{"formula": "Ba6AuZn5", "sg": "Cmmm, no. 65", "xc": "r²SCAN", "electronic density of states N(EF) with SO coupling [per eV per atom]": 0.82}
{"formula": "SrSn2Sb2", "sg": "R-3m, no. 166", "xc": "r2SCAN+rVV10", "electronic density of states N(EF) with SO coupling [per eV per atom]": 0.02}